A complex of O-site F and an O vacancy in m-HfO$_2$ (on the O site with 3 Hf neighbours at a mean 2.08 Å and the O site with 3 Hf neighbours at a mean 2.08 Å, net spin 0 μB at charge +3 and 1 μB at charge +2) was studied in DFT (r2SCAN) (remark: the pair isn't bound at some charges; the host also self-traps holes; such energies were too low in their lab check), where its vertical emission energy for radiative hole capture at charge state +2 equals 1.46 eV and its vertical photoionization energy for hole emission from charge state +3 equals 3.92 eV.